First-principles data

diamond cubic Si, complex of the C interstitial and Sb at a substitutional site (C_i–Sb_Si), charge 0, spin 1/2, about Cs symmetry, nucleus: Si with 3 Si at 2.35 to 2.37 Å and 1 Sb at 2.66 Å, 5.86 Å from the atom with the most spin by HSE06 (remark: the isotropic part lacks core polarization) => isotropic hyperfine interaction with the ²⁹Si nucleus -93.7 MHz, anisotropic ²⁹Si hyperfine constant b (A∥ = a + 2b) -10.8 MHz
Si2N2O (space group Cmc21), vacancy of N, charge +2, spin 1/2, about C1 symmetry, nucleus: Si with 1 O at 1.59 Å and 2 N at 1.69 to 1.70 Å, with the most spin by PBEsol on HSE06 geometries (remark: this charge is never the stable one; the isotropic part lacks core polarization) => isotropic hyperfine interaction with the ²⁹Si nucleus -245 MHz, anisotropic ²⁹Si hyperfine constant b (A∥ = a + 2b) -26.5 MHz
4H-CSi, complex of a missing C atom and F substituting for C (v_C–F_C), 4H polytype, charge 0, spin 1/2, on the quasi-cubic site of C and the quasi-cubic site of C, about C1 symmetry, nucleus: Si with 3 C at 1.88 to 1.96 Å and 1 Si at 2.43 Å, 2.96 Å from the atom with the most spin by PBEsol on HSE06 geometries (remark: the isotropic part lacks core polarization) => isotropic hyperfine interaction with the ²⁹Si nucleus -55.1 MHz, anisotropic ²⁹Si hyperfine constant b (A∥ = a + 2b) -3.31 MHz
beta-N4Si3, complex of P substituting for Si and O substituting for N (P_Si–O_N), charge -1, spin 1/2, on the N site with 3 Si at a mean 1.73 Å, about C1 symmetry, nucleus: Si with 4 N at 1.73 to 1.76 Å, 2.99 Å from the atom with the most spin by PBEsol on HSE06 geometries (remark: this charge is never the stable one; the isotropic part lacks core polarization) => isotropic hyperfine interaction with the ²⁹Si nucleus -40.1 MHz, anisotropic ²⁹Si hyperfine constant b (A∥ = a + 2b) -1.68 MHz
α-quartz SiO2 (space group P3221), C on Si's site next to a vacancy of Si, charge -3, spin 1/2, about C1 symmetry, nucleus: Si with 4 O at 1.58 to 1.65 Å, 3.59 Å from the atom with the most spin by HSE06 (remark: HSE06, which gave the structure, may spread the hole too far; the isotropic part lacks core polarization) => isotropic hyperfine interaction with the ²⁹Si nucleus -21.0 MHz, anisotropic ²⁹Si hyperfine constant b (A∥ = a + 2b) -4.77 MHz